formula; space group; system; theory; strain normal to the (001) plane [%]
Tl2VSCl5; #107; (001) plane strained biaxially by +3%; HSE06; -3.629
CoPd4Ni2Cu; #99; (001) plane strained biaxially by +2%; PBEsol; -2.864